compound & space group & case & method & remark & result \\
\hline
4H-SiC & - & defect pair of a H interstitial defect and a Si vacancy ($\mathrm{H_{i}}$–$\mathrm{V_{Si}}$), 4H polytype, charge -1, C3v symmetry, local vibrational mode: the 3rd highest of 3, mostly of atoms other than the defect's H, in a phonon gap & PBEsol at r2SCAN's lattice & its lab check passed, but had no case like this; the ground state's spin is unsure & harmonic vibrational frequency 644 cm-1 \\
alpha-Al$_{2}$O$_{3}$ & #167 & defect pair of Al-site Ga and O-site C ($\mathrm{Ga_{Al}}$–$\mathrm{C_{O}}$), charge -2, C1 symmetry, local vibrational mode: the 2nd highest of 2 & PBEsol at r2SCAN's lattice & its lab check passed, but had no case like this; the structure may be metastable in r2SCAN; may lie within the host's longitudinal optical band & harmonic vibrational frequency 887 cm-1 \\
gaseous BFCl2⁺ & - & doublet, cation of: dichlorofluoroborane & ωB97X-D3(BJ) & - & mode 1 harmonic frequency (6 modes sorted low to high) 248 cm-1; mode 2 harmonic frequency (6 modes sorted low to high) 316 cm-1; mode 3 harmonic frequency (6 modes sorted low to high) 448 cm-1; mode 4 harmonic frequency (6 modes sorted low to high) 593 cm-1; mode 5 harmonic frequency (6 modes sorted low to high) 702 cm-1; mode 6 harmonic frequency (6 modes sorted low to high) 1553 cm-1 \\
Si(001)-(2×1) surface terminated with hydrogen except at the reaction site & - & band of the rock of BH2 bonded to Ge and Si (one mode per cell) at the reacting site after the step BH3(g) → BH2* + H* (at the two atoms of one dimer (bare Si and bare Ge)), simulation cell of 2.4 nm² & r2SCAN+rVV10 & the product may have lower forms & harmonic frequency 567 cm-1; harmonic band position after H → D exchange 425 cm-1 \\